Computed values

Pt5SnP in P4/mmm, No. 123 by HSE06 hybrid DFT -> V/N 15.7 Å3/atom
AgAl5 in Pmmm, No. 47 by r2SCAN meta-GGA -> V/N 16.2 Å3/atom
Ca2SrCl6 in P-62m, No. 189 by MACE-MPA-0+D3(BJ) (machine-learned potential) -> V/N 23.7 Å3/atom
CaRuO4 in I41/a, +0.5% biaxial strain in the (001) plane by r2SCAN meta-GGA -> V/N 13.0 Å3/atom
WAlSe4 in Cmmm by PET-OMAD-S (machine-learned potential) -> V/N 21.9 Å3/atom
GeSiC2 in P-6m2, No. 187 by r²SCAN+D3(BJ) -> V/N 15.0 Å3/atom
VNO2F6 in Cmmm, No. 65, at 1 gigapascals by HSE06+D3(BJ) -> V/N 12.4 Å3/atom
Ga5PAsSb3 in R3m, No. 160, +1% uniaxial deformation along [11-20] by HSE06 hybrid DFT -> V/N 26.1 Å3/atom